{"compound": "CsRbAgSb (cesium rubidium silver antimonide)", "space_group": "P2₁/m, monoclinic", "method": "vdW-DF2", "computed largest energy gap near the Fermi level [eV]": 1.108, "computed gap between the highest occupied and lowest unoccupied levels [eV]": 1.108}
{"compound": "Y₆RhZn intermetallic", "space_group": "C2/m, monoclinic", "method": "HSEsol", "DOS near EF (about ±0.4 eV) [states/eV per atom]": 0.956}